Compound, Space group, Functional, Remark, Result
orthorhombic Zr2Rh3Pd3(112) surface, "Pmmm, No. 47", RPBE, -, "CO adsorption energy using the revised PBE functional of Hammer, Hansen and Nørskov -2.112 eV"
tetragonal BiIn3S2(110) surface, "I4/mmm, No. 139", RPBE, relaxed again to a volume 9% larger than its try's, "CO adsorption energy using the revised PBE functional of Hammer, Hansen and Nørskov -0.01 eV"
La3Pd4P4, Immm, RPBE, −0.92 eV on another face, "CO adsorption energy using the revised PBE functional of Hammer, Hansen and Nørskov -1.12 eV"
tetragonal Cu5Ag3(001) surface, "P4/mmm, No. 123", RPBE, relaxed again to a volume 8% larger than its try's, "CO adsorption energy using the revised PBE functional of Hammer, Hansen and Nørskov -0.04 eV; COOH adsorption energy using the revised PBE functional of Hammer, Hansen and Nørskov 0.38 eV; CO adsorption energy minus COOH adsorption energy using the RPBE functional -0.42 eV"
tetragonal ScNi2Si2(100) surface, "I4/mmm, No. 139", RPBE, -, "CO adsorption energy using the revised PBE functional of Hammer, Hansen and Nørskov -1.46 eV"
orthorhombic Tb2FeC4(010) surface, "Ibam, No. 72", RPBE, -, "CO adsorption energy using the revised PBE functional of Hammer, Hansen and Nørskov -0.93 eV"